gas-phase ligand exchange Cu(acac)2 + BCl3 → Cu(acac)Cl + BCl2OC(CH3)(CHC(CH3)(O)), acac: acetylacetonate / ωB97X-D3(BJ) / length of the reacting Cu–O bond in the first reactant: 1.92 Å / Mayer bond order of the reacting Cu-O bond in the first reactant: 1.16 / Cu Hirshfeld charge (first reactant): 0.65 e / B–Cl bond length (reacting bond, second reactant): 1.74 Å / Mayer bond order of the reacting B-Cl bond in the second reactant: 1.33 / Hirshfeld partial charge on the B atom of the second reactant: 0.16 e